DFT results

Task: estimate the r²SCAN result for Al<sub>6</sub>AsP<sub>3</sub>Sb<sub>2</sub> [P1].
Answer: density 3.363 g/cm³, mean distance to the nearest neighbour 2.428 Å, lattice constant a 7.024 Å, lattice constant b 7.024 Å, lattice constant c 7.026 Å and mean distance from the Al site to its 4 nearest neighbours 2.489 Å

Q: What does r²SCAN give for Ta2TiWSi4 [Pmm2]?
A: The density is 9.597 g/cm³, the mean distance to the nearest neighbour is 2.612 Å, the lattice constant a is 3.027 Å, the lattice constant b is 7.976 Å and the mean distance from the W site to its 12 nearest neighbours is 2.789 Å.

Task: estimate the HSE result for K<sub>3</sub>FrBr<sub>4</sub> [Cmmm].
Answer: density 3.335 g/cm³, mean distance to the nearest neighbour 3.378 Å, lattice constant a 9.792 Å, lattice constant b 13.81 Å, lattice constant c 4.861 Å and mean distance from the Br site to its 6 nearest neighbours 3.453 Å

Task: estimate the r²SCAN result for LaScCo4Ni2C2 [I4/mmm].
Answer: density 7.854 g/cm³, mean distance to the nearest neighbour 2.098 Å, lattice constant a 5.436 Å, lattice constant c 8.028 Å, mean distance from Sc to its 12 nearest neighbours 2.759 Å and mean distance from La to its 12 nearest neighbours 2.759 Å

Task: estimate the r²SCAN result for Mn<sub>4</sub>PdCo<sub>3</sub> [Im-3m].
Answer: density 8.377 g/cm³, mean distance to the nearest neighbour 2.530 Å, lattice constant a 5.842 Å and mean distance from the Pd site to its 8 nearest neighbours 2.530 Å

Q: What does HSE give for CsLaTi2O6 [C2/m]?
A: The density is 4.423 g/cm³, the mean distance to the nearest neighbour is 1.994 Å, the lattice constant a is 11.81 Å, the lattice constant b is 5.508 Å, the lattice constant c is 5.792 Å and the β of the conventional cell is 112.5 °.

Q: What does r²SCAN give for Ni5Au [P4/mmm]?
A: The density is 11.50 g/cm³, the mean distance to the nearest neighbour is 2.461 Å, the lattice constant a is 2.611 Å, the lattice constant c is 10.38 Å and the mean distance from the Ni site to its 12 nearest neighbours is 2.535 Å.

Q: What does r²SCAN give for PbMg<sub>2</sub>GeP<sub>4</sub> [I-4]?
A: The density is 3.878 g/cm³, the mean distance to the nearest neighbour is 2.423 Å, the lattice constant a is 5.854 Å, the lattice constant c is 11.30 Å and the mean distance from the P site to its 4 nearest neighbours is 2.510 Å.